Computed values

Formula & Case & Theory & Remark & Core-level In 3d binding-energy shift (relative to its element's mean in the defect-free film) [eV] \\
\hline
indium zinc oxide (amorphous, 5 In per 1 Zn) & In atom (neighbours O at 2.07, 2.09, 2.09 and 2.12 Å; nearest metal In at 3.21 Å; 2.21 Å from the defect) at an O vacancy (charge +2; the missing O was bonded to 3 In; nearest metals In at 2.2 Å, In at 2.4 Å, In at 2.7 Å, Zn at 2.9 Å and In at 3.4 Å) & r2SCAN ΔSCF & not checked against measurements; a learned potential made the glass; without the cell's charged background, about 0.2 eV higher per unit of positive charge & 0.74 \\